Compound, System, Method, Remark, Ground-state Bader charge of N [e], Bader charge of N with the core hole (hole charge included) [e], "Number of electrons gained by the adsorbate on core-hole formation from Bader analysis, which overestimates the charge transfer"
α-cristobalite SiO2(101) with 2.4 OSiMe3 and 2.4 OH per nm², "N atom (in N2O; bonded to N and O) of reacted N2O (turned into CH3N2O (with CH3 from the slab, on Si)), coverage 0.61 per nm²", r2SCAN on r2SCAN+rVV10 geometries, one of several forms of this termination; other products may be lower, 0.14, -0.21, 0.42